According to HSE06, a Li atom occupying a Zn lattice site in IGZO (P2/m, #10) (no cation disorder, net spin moment per supercell 2 μB in charge state +1 and 1 μB in charge state 0) (remark: the carrier changes its orbital on the way; from an extrapolated curve; such barriers missed their lab check, and real ones can be far lower) has a height of the crossing point above the initial-state minimum in the configuration coordinate diagram, electron capture at q = +1 of 0.52 eV, an Eb (Marcus), electron capture, q = +1 of 0.78 eV, a ΔEb for hole capture, q = 0 (classical, from potential energy curves along the configuration coordinate) of 0.14 eV and a hole capture barrier from Marcus theory (initial charge state 0) of 0.16 eV.